First-principles data

| formula | symmetry | case | functional | remark | result | expt. |
|---|---|---|---|---|---|---|
| Cd₄SeO₃ | #215 | - | PET-OMat-S (machine-learned potential) | - | atomic volume 20 Å³ per atom | - |
| RbO₂Cl | #63 | - | HSE06+BSE | - | lowest direct exciton binding energy 3.417 eV; lowest dipole-allowed exciton energy 3.613 eV | - |
| In3GaAs4 | P-4m2 | - | DFT (r2SCAN) | - | atomic volume 27 Å³ per atom | - |
| CaCuIn₂ | #63 | pressurized to 0.5 GPa | DFT (PBEsol) | - | wavenumber of the lowest-lying optical phonon at the Brillouin zone centre (negative if imaginary) 69.39 cm-1 | - |
| tin(IV) sulfide | #166 | - | rev-vdW-DF2 | - | atomic volume 23 Å³ per atom | - |
| WMoSn | #139 | biaxially strained by +0.5% in the (001) plane | DFT (PBEsol) | without LO-TO splitting | highest optical phonon frequency at Γ 249 cm-1 | - |
| AgAlSeS | #24 | - | rMS-RPBEl | doubtful | hole eff. mass (directional harmonic avg.) 1.168 mₑ | - |
| Ag₂Al | #225 | - | DFT (r2SCAN) | - | atomic volume 19 Å³ per atom | - |
| CsRbHOF | #8 | - | hybrid DFT (HSE06) | - | theoretical band gap E_g 4.8 eV | - |
| K₂SnBrI₃ | #71 | - | evGW@r²SCAN | - | theoretical E_g^dir 2.038 eV | - |
| titanium monoselenide | #62 | - | BEEF-vdW | - | formation energy from the elements -1.1 eV/atom | TiSe (phase not stated): formation enthalpy = -222 kJ/mol (298.15 K, provisional value, uncertainty 42 kJ/mol, phase homogeneity range uncertain, calorimetry) |
| ordered AlAs₀.₈Sb₀.₂ | #82 | - | DFT (PBEsol) | - | formation energy from the elements -0.4 eV/atom | - |